[SevenNet-l3i5+D3(BJ) (machine-learned potential)] Pb3HfTi2O9 [Cmmm]: ΔH_f = -2.43 eV atom⁻¹
[LAK] breithauptite (NiSb) [P63/mmc] (remark: doubtful: it includes the strain energy of another functional's geometry): ΔH_f = -0.11 eV atom⁻¹; vs experiment: formation enthalpy -20 kcal/mol, or -0.434 eV/atom (298 K)
[DFT (PBE)] Ag2Cu3Cl4Br [R3m]: ΔH_f = -0.40 eV atom⁻¹
[PET-OMat-S (machine-learned potential)] trigonal SnSi₂C₃ [P3m1, no. 156]: ΔH_f = 0.23 eV atom⁻¹
[PET-OMAD-S (machine-learned potential)] BiSbSe3 [Immm]: ΔH_f = -0.13 eV atom⁻¹
[DFT (PBEsol)] cubic Rb₂LiMnF₆ [Fm3̄m, no. 225]: ΔH_f = -2.73 eV atom⁻¹
[PBE+U] monoclinic MnSb₂F₈ [P2₁/c, no. 14]: ΔH_f = -2.73 eV atom⁻¹
[PBEsol+D3(BJ)] orthorhombic InBPAs [Pmm2, no. 25] (remark: doubtful: it includes the strain energy of another functional's geometry): ΔH_f = 0.15 eV atom⁻¹